Simulation summary

When Hf2NbSi4V (Pmmm, orthorhombic) (cell parameters taken from Ti2NbVSi4) is calculated with PBE, the average nearest-neighbor distance ⟨d_NN⟩ is 2.559 Å and the average of the 12 shortest interatomic distances from the Hf site is 2.762 Å. When AuBiMg (P4/nmm, tetragonal) is calculated with PBE, the theoretical bandgap energy is 0.00 eV. We ran PBEsol on GeSb2Te4 (I-4m2) and found that its formation energy per atom is -0.01 eV/atom. Experiment gives GeSb2Te4 (phase not stated) a formation enthalpy of -92 kJ/mol, or -0.136 eV/atom. When MgSe3Zn2 (Pmm2, orthorhombic) is calculated with PBE, the orientationally averaged effective hole mass (harmonic average) is 0.311 m_e, the G_H is 22.33 GPa and the VRH Young's modulus is 58.61 GPa.